quartz (silica) in P3₂21, sulfur on the oxygen site, charge +2, atom: O with 1 S at 1.78 Å and 2 Si at 1.80 to 1.86 Å, 1.8 Å from the defect | DFT (r2SCAN) (remark: metastable, as the same atoms form a lower defect) | Bader charge of O (ground state): -1.35 e | change in the Bader charge of O (from the perfect crystal): 0.27 e
monoclinic hafnium oxide in P2₁/c, defect pair of zirconium on the hafnium site and carbon on the oxygen site, O site (4 × Hf, 2.14–2.25 Å), q = -2 | DFT (r2SCAN) | Bader charge of O (one atom 4.6 Å from the defect's centre): -1.30 e
bare Ru(0001) slab, O atom (bonded to 3 Ru of the surface; one of 2 alike) of reacted O2 (split into 2 × O (on Ru)), θ = 0.99 nm⁻² | r2SCAN on r2SCAN+rVV10 geometries (remark: other products may be lower) | Bader charge of O (ground state): -0.83 e | Bader charge of O (with the core hole, counting its charge): -0.64 e | adsorbate's gain of Bader electrons with the core hole (which overstates the charge transfer): 0.82
α-alumina, defect pair of a hydrogen interstitial defect and chlorine on the oxygen site, charge +2, atom: O with 1 H at 0.99 Å and 3 Al at 1.86 to 2.10 Å, 1.0 Å from the defect | DFT (r2SCAN) | Bader charge of O (ground state): -1.54 e | change in the Bader charge of O (from the perfect crystal): 0.13 e
monoclinic IGZO (InGaZnO₄) in P2/m, defect pair of a hydrogen interstitial defect and magnesium on the zinc site, Ga and Zn ordered in rows, charge +1, atom: O with 1 H at 0.97 Å, 1 Ga at 1.95 Å, 1 Mg at 2.02 Å and 1 Zn at 2.10 Å, 1.0 Å from the defect | DFT (r2SCAN) | Bader charge of O (ground state): -1.35 e | change in the Bader charge of O (from the perfect crystal): -0.05 e
zincite (zinc oxide), interstitial oxygen, defect charge of 0 | DFT (r2SCAN) | Bader charge of O (one atom 4.1 Å from the defect's centre): -1.27 e
bare TiSi₂ (001) substrate (C54 phase), O atom (bonded to C; O-C 1.15 Å; one of 3 alike) of intact adsorbed W(CO)6, θ = 0.64 nm⁻² | r2SCAN on r2SCAN+rVV10 geometries (remark: the thin slab distorts; the surface is metastable, as it has a lower form; at best metastable, as a reacted form is lower) | Bader charge of O (ground state): -1.14 e | range of the initial-state O 1s shifts over the like atoms (highest less lowest): 0.46 eV
hydroxylated monoclinic ZrO2(-111), with 4.5 bridging OH per nm², surface O atom (bonded to Zr, and to Si of the adsorbate; accepting an H bond from O; 0.4 Å above the adsorbate-free surface's top heavy atom) beside the adsorbed product of the step O-H* + SiCl4 → O-SiCl3* + HCl, coverage 0.75 per nm² | r2SCAN on r2SCAN+rVV10 geometries (remark: the product may have lower forms) | Bader charge of O (ground state): -1.50 e | Bader charge of O (with the core hole, counting its charge): -0.87 e